Simulation summary

We ran PBEsol (partly with r2SCAN force constants) + T-matrix and Boltzmann transport on substitutional Se on the O site in corundum (Al2O3) (charge +4, Se relaxed off the site, like an interstitial beside a vacancy, no free-carrier scattering, 1e20 defects/cm³, averaged over directions) (remark: the same calculation in r2SCAN missed its lab check on dopants that give free carriers) and found that its κ_L (300 K, defect mass perturbation only) is 30.1 W m⁻¹ K⁻¹. When an As vacancy near the interface of HfO2 on GaAs(110) (5.0 Å into the GaAs from interface 1, the upper (110) face of GaAs against HfO2, at a site bonded to 4 Ga, Fermi level at the VBM of GaAs, against grey As) is calculated with HSE06 hybrid DFT (remark: one site in one model; the defect moves or rebonds away from this site; not checked against measurements), the defect formation energy in charge state -2 is 5.55 eV and the defect formation energy in charge state -3 is 6.24 eV.